DFT results

crystal; space group; system; method; remark; result
antifluorite dipotassium telluride(111) surface; -; 14.3 Å thick film; PBEsol; -; computed smallest direct gap 2.084 eV
rhombohedral SSeZn2; R3m; -; PBE0@PBE; -; "computed widest gap near the Fermi level 3.321 eV; computed gap between filled and empty levels 3.321 eV"
rhombohedral AsHg2I; R3m; two-dimensional structure, 3-layer slab; PBE+D3(BJ); doubtful; ionization energy 3.72 eV
tetragonal As2BaCo2(101) surface; I4/mmm; 11.1 Å thick film; PBEsol; -; net magnetic moment 0.04 μB/atom
Nb8N5; Cmmm; W substituting for Nb (4-fold site), 1 in 16; PBE; -; "lattice constant a 6.129 Å; lattice constant b 8.764 Å; lattice constant c 6.133 Å; mean distance from the doped site to its 4 nearest neighbours 2.138 Å; change in volume per atom -0.656 %"
orthorhombic silver orthothiophosphate(100) surface; Pmn21; 15.1 Å thick film; PBEsol; -; ionization energy 5.55 eV
rock salt sodium hydride(110) surface; -; 8.5 Å thick film; r2SCAN+D3(BJ); -; ionization energy 4.23 eV
orthorhombic HfNbO8Ti2; Cmm2; oxygen-site phosphorus (P(O)) (site 2 of 4), 1 of 16 replaced; PBEsol; -; "density of states within about 0.4 eV of the Fermi level 0.220 states/eV per atom; net spin moment of the cell 0.004 μB; largest spin moment on one atom 0.001 μB"
Au5Sb; R32; Bi substituting for Sb, 1 in 4; TPSS; doubtful: it includes the strain energy of another functional's geometry; substitution energy 0.14 eV
orthorhombic NbP2Ta; Imm2; phosphorus-site sulfur (S(P)) (next to 4 Nb and 2 Ta), 1 of 18 replaced; PBEsol; doubtful; substitution energy -0.32 eV
rhombohedral zinc germanium dinitride(10-10) surface; R-3m; 3.5 Å thick film; PET-OMAD-S (machine-learned potential); -; surface energy 1.66 J/m2
cubic CdHg3Te4; P-43m; -; PBE0; doubtful: the run may have ended in a false, metastable or unconverged electronic or spin state; computed band gap 0.00 eV